1. Cs2ZnGe3S8 in P2_1/c: B3LYP (remark: it relaxed far from the starting structure) lattice parameter a 7.449 Å, length of lattice vector b 17.447 Å, c-axis length 16.283 Å, β 120.02 °
2. perovskite NdScO3: LDA formation energy per atom -3.8 eV atom⁻¹